DFT results

Crystal & Symmetry & Method & Result \\
\hline
calcium tungstate & No. 13 & r2SCAN meta-GGA & n-type DOS effective mass 6.6 m_0; effective density of states in the conduction band at 300 K 4.3e+20 cm^-3; energy separation between the two lowest conduction bands 0.30 eV; effective mass of holes 4.0 m_0; m*$_{DOS}$,h 4.5 m_0; VB effective density of states at 300 K 2.4e+20 cm^-3 \\
P$_{5}$Rb & No. 26 & r2SCAN+rVV10 & number of 4p electrons per rubidium atom in filled states 6.0; DOS-weighted average of E − E$_{VBM}$ over occupied Rb 4p states -10.92 eV; number of 3p electrons per phosphorus atom in filled states 3.5; DOS-weighted average of E − E$_{VBM}$ over occupied P 3p states -3.42 eV \\
CoF$_{5}$Zn & No. 15 & r2SCAN+U & formation energy per atom -2.30 eV atom⁻¹ \\
AlGe$_{2}$Sc$_{2}$ & No. 12 & r2SCAN meta-GGA & number of 4p electrons per germanium atom in filled states 3.1; DOS-weighted average of E − E$_{F}$ over occupied Ge 4p states -3.46 eV \\
NaBaSbSe3 & P21/c & r2SCAN+rVV10 & minimum antimony–selenium bond distance d$_{min}$ 2.56 Å; minimum sodium–selenium bond distance d$_{min}$ 2.88 Å; minimum barium–selenium bond distance d$_{min}$ 3.24 Å \\
MgCdSe2 & R3m & HSE06 hybrid DFT & calculated E$_{g}$ (direct) 2.31 eV; bandgap calculated with spin–orbit coupling (SOC) 2.17 eV; calculated SOC-corrected minimum direct gap 2.17 eV \\
Bi$_{2}$GaK$_{3}$ & No. 72 & r2SCAN+rVV10 & mean atoms-in-molecules (AIM) basin volume for K 27.1 Å³; mean atoms-in-molecules (AIM) basin volume for Ga 22.1 Å³; mean atoms-in-molecules (AIM) basin volume for Bi 65.3 Å³ \\
Br$_{4}$MgRb$_{2}$ & No. 139 & r2SCAN+rVV10 & n-type DOS effective mass 0.36 m_0; effective density of states in the conduction band at 300 K 5.4e+18 cm^-3; energy separation between the two lowest conduction bands 0.83 eV; effective mass of holes 2.9 m_0; m*$_{DOS}$,h 5.1 m_0; VB effective density of states at 300 K 2.9e+20 cm^-3 \\